Simulation summary

crystal; space group; case; theory; remark; E_surf [J/m^2]
HfGaAl; P4/nmm; (001) surface, 14.0 Å film; HSE06; doubtful: it includes the strain energy of another functional's geometry; 1.62
EuCuOSe; P4/nmm, tetragonal; (100) facet, slab thickness = 5.9 Å; PET-OMat-S (machine-learned potential); -; 0.62
ThCd2; P6/mmm, hexagonal; (10-11) facet, slab thickness = 13.3 Å; PET-OMat-S (machine-learned potential); -; 0.82
TiMnIrZn; F-43m, cubic; (110) facet, slab thickness = 6.3 Å; PBEsol; doubtful; 2.12